{"compound": "hexagonal FeInO3", "method": "MACE-MPA-0 (machine-learned potential)", "remark": "not the ground state", "lowest optical phonon at the zone centre (negative if imaginary) [cm⁻¹]": 74.28}
{"compound": "rock-salt SeSn", "system": "+2.4% uniaxial strain along [110]", "method": "DFT-PBEsol", "energy relative to the unstrained cell [meV/atom]": 2.778, "uniaxial stress, positive in tension [GPa]": 1.423}
{"compound": "monoclinic Ba2S4Si", "space_group": "P21/m", "system": "on the lattice of Sr2SiS4", "method": "SevenNet-l3i5 (machine-learned potential)", "remark": "without LO-TO splitting", "highest zone-center phonon frequency [cm⁻¹]": 522}
{"compound": "monoclinic GeN2OTi", "space_group": "Cc", "method": "PBEsol+DMFT", "largest lasting moment of a d shell in the paramagnet [μB]": 0.000, "largest instantaneous moment of a d shell [μB]": 1.276}
{"compound": "Sc2Ag3", "space_group": "I4/mmm", "method": "DFT-HSE06", "volume [Å³ per atom]": 19.4}
{"compound": "HgNi", "space_group": "Pm-3m", "system": "-1.5% biaxial strain in the (001) plane", "method": "DFT-r2SCAN", "lowest optical phonon at the zone centre (negative if imaginary) [cm⁻¹]": 173.0}
{"compound": "SnGeS4", "space_group": "Pc", "method": "DFT-PBEsol", "volume [Å³ per atom]": 25.2}
{"compound": "MgAg2GeS4", "space_group": "I-42m", "method": "r2SCANh", "volume [Å³ per atom]": 22.4}